DFT results

Calculations on an In atom (bonded to 5 O and 1 H; to 6 O without the defect; 2.09 Å from the defect) at interstitial H (charge -1; as H on metal; nearest metals In at 1.7 Å, In at 2.1 Å, In at 2.9 Å, Ga at 3.0 Å and In at 3.6 Å) in amorphous In-Ga oxide (In:Ga = 3:1) with r²SCAN (remark: such values missed their lab check, which had only other elements; a learned potential made the glass; usually not the lowest form at this charge; includes a lasting rearrangement of the glass) yield a C_Q(¹¹⁵In) of 192 MHz and a quadrupole asymmetry parameter η of 0.89. Calculations on an In atom (bonded to 6 O; 3.77 Å from the defect) at an O vacancy with one H 4.4 Å away (charge +1; as H on metal; the missing O was bonded to 2 Ga and 1 Zn; the metals nearest to the vacant site are Ga at 1.8 Å, Ga at 2.0 Å, Zn at 2.7 Å, Zn at 2.9 Å and Zn at 3.2 Å) in a-InGaZnO$_{4}$ (cooling rate 3 K/ps) with r²SCAN (remark: such values missed their lab check, which had only other elements; a learned potential made the glass) yield a C_Q(¹¹⁵In) of -200 MHz and a quadrupole asymmetry parameter η of 0.67.